First-principles data

crystal  method  remark  log10 of an upper bound on the high-pressure rate constant in s⁻¹ (200 °C)  log10 of an upper bound on the high-pressure rate constant in s⁻¹ (300 °C)  log10 of an upper bound on the high-pressure rate constant in s⁻¹ (400 °C)
gas-phase reaction PH2(NEtMe) → PH2 + NEtMe  a collision-limit estimate on ωB97M-V//PBE0-D3(BJ)  not checked against measurements  -11.6  -6.3  -2.6
gas-phase reaction SeMe(OtBu) → SeMe + OtBu  a collision-limit estimate on r2SCAN-D4//PBE0-D3(BJ)  not checked against measurements  -4.4  -0.4  2.4